Simulation summary

We ran PBEsol on ordered Zn₀.₂₅Cd₀.₇₅ZrBi in I4mm and found that its C33 is 132.4 GPa, its C44 is 26.06 GPa, its Poisson's ratio (Voigt–Reuss–Hill average) is 0.313, its longitudinal wave velocity of the polycrystalline aggregate is 3.476 km s⁻¹, its isotropic aggregate VS is 1.812 km s⁻¹ and its Debye temperature ΘD from the average sound velocity is 209.7 K. When ordered W₂.₅Mo₀.₅Al in P4̄m2 is calculated with PBEsol, the C33 is 512.1 GPa, the C44 is 123.0 GPa, the Poisson's ratio (Voigt–Reuss–Hill average) is 0.264, the longitudinal wave velocity of the polycrystalline aggregate is 5.596 km s⁻¹, the isotropic aggregate VS is 3.168 km s⁻¹ and the Debye temperature ΘD from the average sound velocity is 423.9 K. We ran PBEsol on LuYPd₄Al₂ in P6̄m2 and found that its C33 is 170.2 GPa, its C44 is 40.51 GPa, its Poisson's ratio (Voigt–Reuss–Hill average) is 0.344, its longitudinal wave velocity of the polycrystalline aggregate is 4.540 km s⁻¹, its isotropic aggregate VS is 2.213 km s⁻¹ and its Debye temperature ΘD from the average sound velocity is 282.7 K. We ran r²SCAN+D3(BJ) on NbTiS3Te in P3m1 and found that its C33 is 53.20 GPa, its C44 is 10.26 GPa and its Poisson's ratio (Voigt–Reuss–Hill average) is 0.297. We ran rev-vdW-DF2 on Ca3GaN3 in P4/mmm and found that its C33 is 150.0 GPa, its C44 is 38.24 GPa, its Poisson's ratio (Voigt–Reuss–Hill average) is 0.245, its longitudinal wave velocity of the polycrystalline aggregate is 6.353 km s⁻¹, its isotropic aggregate VS is 3.693 km s⁻¹ and its Debye temperature ΘD from the average sound velocity is 481.0 K. We ran PBEsol on W₄TiN₅ in P6̄m2 and found that its C33 is 756.7 GPa, its C44 is 152.5 GPa, its Poisson's ratio (Voigt–Reuss–Hill average) is 0.276, its longitudinal wave velocity of the polycrystalline aggregate is 6.726 km s⁻¹, its isotropic aggregate VS is 3.743 km s⁻¹ and its Debye temperature ΘD from the average sound velocity is 577.4 K. We ran vdW-DF3-opt1 on MgCaTe₂ in P4/mmm and found that its C33 is 96.46 GPa, its C44 is 22.05 GPa, its Poisson's ratio (Voigt–Reuss–Hill average) is 0.240, its longitudinal wave velocity of the polycrystalline aggregate is 4.226 km s⁻¹, its isotropic aggregate VS is 2.473 km s⁻¹ and its Debye temperature ΘD from the average sound velocity is 266.7 K. When Pb₄CGe₃ in P3m1 is calculated with LDA, the C33 is 85.08 GPa, the C44 is 9.19 GPa, the Poisson's ratio (Voigt–Reuss–Hill average) is 0.358, the longitudinal wave velocity of the polycrystalline aggregate is 2.745 km s⁻¹, the isotropic aggregate VS is 1.289 km s⁻¹ and the Debye temperature ΘD from the average sound velocity is 147.4 K. We ran PBEsol on NbMo3 in P42/mmc and found that its C33 is 430.9 GPa, its C44 is 43.70 GPa, its Poisson's ratio (Voigt–Reuss–Hill average) is 0.369, its longitudinal wave velocity of the polycrystalline aggregate is 5.930 km s⁻¹, its isotropic aggregate VS is 2.703 km s⁻¹ and its Debye temperature ΘD from the average sound velocity is 359.3 K. When B₄AsP₃ in P6₃mc is calculated with PBEsol, the C33 is 443.3 GPa, the C44 is 126.2 GPa, the highest Gamma-point phonon wavenumber of the calculated cell is 793.1 cm-1, the excess enthalpy over a mechanical mixture of P63mc BP and P63mc BAs is 6.231 meV per atom, the Poisson's ratio (Voigt–Reuss–Hill average) is 0.139 and the empirically estimated Vickers hardness is 23.31 GPa. We ran HSE06 on Y2NBi in P4/nmm and found that its C33 is 136.5 GPa, its C44 is 22.18 GPa and its Poisson's ratio (Voigt–Reuss–Hill average) is 0.346. We ran PBEsol on CaRhP in I41md and found that its C33 is 205.9 GPa, its C44 is 36.69 GPa, its intraband plasma frequency ωp (isotropic average) is 3.246 eV, its bare in-plane plasma frequency ωp,ab is 3.286 eV, its ħω_p,c is 3.164 eV and its product of resistivity and electron mean free path, averaged over directions is 21.63 10⁻¹⁶ Ω m². We ran PBEsol on ordered ScGa₀.₅Al₁.₅ in R3̄m and found that its C33 is 188.6 GPa, its C44 is 73.78 GPa, its Poisson's ratio (Voigt–Reuss–Hill average) is 0.188, its longitudinal wave velocity of the polycrystalline aggregate is 7.069 km s⁻¹, its isotropic aggregate VS is 4.380 km s⁻¹ and its Debye temperature ΘD from the average sound velocity is 554.3 K. When Ca₃Ag₂ in P3̄m1 is calculated with PBEsol, the C33 is 48.78 GPa, the C44 is 15.00 GPa, the intraband plasma frequency ωp (isotropic average) is 3.841 eV, the bare in-plane plasma frequency ωp,ab is 3.712 eV, the ħω_p,c is 4.086 eV and the product of resistivity and electron mean free path, averaged over directions is 15.86 10⁻¹⁶ Ω m². When TaNb₂Pt₃ in P4/mmm is calculated with PBEsol, the C33 is 444.2 GPa, the C44 is 165.9 GPa, the intraband plasma frequency ωp (isotropic average) is 6.490 eV, the bare in-plane plasma frequency ωp,ab is 6.735 eV, the ħω_p,c is 5.971 eV and the product of resistivity and electron mean free path, averaged over directions is 8.340 10⁻¹⁶ Ω m². When TaNb2V2N5 in P3m1 is calculated with PBEsol, the C33 is 851.1 GPa, the C44 is 241.7 GPa, the Poisson's ratio (Voigt–Reuss–Hill average) is 0.217, the longitudinal wave velocity of the polycrystalline aggregate is 8.515 km s⁻¹, the isotropic aggregate VS is 5.119 km s⁻¹ and the Debye temperature ΘD from the average sound velocity is 787.9 K. When Zr₂TiSe₃Te₃ in P3m1 is calculated with r²SCAN+rVV10, the C33 is 37.88 GPa, the C44 is 12.51 GPa and the Poisson's ratio (Voigt–Reuss–Hill average) is 0.214. We ran PBEsol on Sc₂TiGeN in P4/mmm and found that its C33 is 313.2 GPa, its C44 is 69.23 GPa, its Poisson's ratio (Voigt–Reuss–Hill average) is 0.265, its longitudinal wave velocity of the polycrystalline aggregate is 6.974 km s⁻¹, its isotropic aggregate VS is 3.943 km s⁻¹ and its Debye temperature ΘD from the average sound velocity is 527.4 K. When MgRh₂O₆ in P3̄1m is calculated with r²SCAN, the C33 is 151.0 GPa, the C44 is 80.02 GPa, the Poisson's ratio (Voigt–Reuss–Hill average) is 0.284, the longitudinal wave velocity of the polycrystalline aggregate is 6.288 km s⁻¹, the isotropic aggregate VS is 3.453 km s⁻¹ and the Debye temperature ΘD from the average sound velocity is 521.7 K. When Mo₄AlC₂As in P6̄m2 is calculated with PBEsol, the C33 is 365.3 GPa, the C44 is 63.07 GPa, the Poisson's ratio (Voigt–Reuss–Hill average) is 0.325, the longitudinal wave velocity of the polycrystalline aggregate is 6.301 km s⁻¹, the isotropic aggregate VS is 3.210 km s⁻¹ and the Debye temperature ΘD from the average sound velocity is 454.1 K. When Sn3Si2 in I41/amd is calculated with PBEsol, the C33 is 85.27 GPa, the C44 is 36.28 GPa, the Poisson's ratio (Voigt–Reuss–Hill average) is 0.284, the empirically estimated Vickers hardness is 4.234 GPa, the longitudinal wave velocity of the polycrystalline aggregate is 4.375 km s⁻¹ and the isotropic aggregate VS is 2.405 km s⁻¹. When Lu₄SnC₂P in P6̄m2 is calculated with r²SCAN, the C33 is 200.3 GPa, the C44 is 63.26 GPa, the Poisson's ratio (Voigt–Reuss–Hill average) is 0.233, the longitudinal wave velocity of the polycrystalline aggregate is 4.287 km s⁻¹, the isotropic aggregate VS is 2.529 km s⁻¹ and the Debye temperature ΘD from the average sound velocity is 311.1 K. We ran PBEsol on RbLiWO₄ in I4̄ and found that its C33 is 22.92 GPa, its C44 is 7.08 GPa, its Poisson's ratio (Voigt–Reuss–Hill average) is 0.280, its longitudinal wave velocity of the polycrystalline aggregate is 2.843 km s⁻¹, its isotropic aggregate VS is 1.571 km s⁻¹ and its Debye temperature ΘD from the average sound velocity is 196.8 K. We ran r²SCAN on Y₂AsO₂ in I4/mmm and found that its C33 is 145.0 GPa, its C44 is 11.15 GPa, its Poisson's ratio (Voigt–Reuss–Hill average) is 0.337, its longitudinal wave velocity of the polycrystalline aggregate is 4.868 km s⁻¹, its isotropic aggregate VS is 2.413 km s⁻¹ and its Debye temperature ΘD from the average sound velocity is 306.6 K. We ran PBEsol on CaNi₂Si₂N in I4/mmm and found that its C33 is 335.7 GPa, its C44 is 66.88 GPa, its Poisson's ratio (Voigt–Reuss–Hill average) is 0.324, its longitudinal wave velocity of the polycrystalline aggregate is 6.852 km s⁻¹, its isotropic aggregate VS is 3.500 km s⁻¹ and its Debye temperature ΘD from the average sound velocity is 490.5 K. When MgLaCo2P2 in P-3m1 is calculated with PBEsol, the C33 is 221.3 GPa, the C44 is 82.88 GPa, the Poisson's ratio (Voigt–Reuss–Hill average) is 0.254, the longitudinal wave velocity of the polycrystalline aggregate is 6.092 km s⁻¹, the isotropic aggregate VS is 3.498 km s⁻¹ and the Debye temperature ΘD from the average sound velocity is 466.2 K. We ran PBEsol on Ca₂PdCuP₂ in P6̄m2 and found that its C33 is 105.5 GPa, its C44 is 37.81 GPa, its Poisson's ratio (Voigt–Reuss–Hill average) is 0.293, its longitudinal wave velocity of the polycrystalline aggregate is 5.494 km s⁻¹, its isotropic aggregate VS is 2.974 km s⁻¹ and its Debye temperature ΘD from the average sound velocity is 372.1 K. We ran PBEsol on Ti2RhPtAl2 in P-6m2 and found that its C33 is 261.2 GPa, its C44 is 20.49 GPa, its Poisson's ratio (Voigt–Reuss–Hill average) is 0.374, its longitudinal wave velocity of the polycrystalline aggregate is 5.294 km s⁻¹, its isotropic aggregate VS is 2.377 km s⁻¹ and its Debye temperature ΘD from the average sound velocity is 326.0 K. When CsPtO₆I in P312 is calculated with PBEsol, the C33 is 56.01 GPa, the C44 is 11.71 GPa, the Poisson's ratio (Voigt–Reuss–Hill average) is 0.317, the longitudinal wave velocity of the polycrystalline aggregate is 3.867 km s⁻¹, the isotropic aggregate VS is 2.004 km s⁻¹ and the Debye temperature ΘD from the average sound velocity is 256.6 K. When NaBe4Sb3 in R-3m is calculated with PBEsol, the C33 is 70.15 GPa, the C44 is 10.85 GPa, the Poisson's ratio (Voigt–Reuss–Hill average) is 0.346, the longitudinal wave velocity of the polycrystalline aggregate is 3.876 km s⁻¹, the isotropic aggregate VS is 1.883 km s⁻¹ and the Debye temperature ΘD from the average sound velocity is 232.6 K. When MoGeP in P4/nmm is calculated with HISS, the C33 is 339.3 GPa, the C44 is 55.28 GPa and the Poisson's ratio (Voigt–Reuss–Hill average) is 0.368. We ran PBEsol on BaCaOS in P63mc and found that its C33 is 65.41 GPa, its C44 is 24.22 GPa, its Poisson's ratio (Voigt–Reuss–Hill average) is 0.340, its longitudinal wave velocity of the polycrystalline aggregate is 4.571 km s⁻¹, its isotropic aggregate VS is 2.253 km s⁻¹ and its Debye temperature ΘD from the average sound velocity is 257.1 K.